{"compound": "RhIr3CaSr", "space_group": "R-3m, no. 166", "system": "R-3m ordering, 25% unlike pairs", "method": "DFT (r2SCAN)", "heat of formation [eV per atom]": -0.4}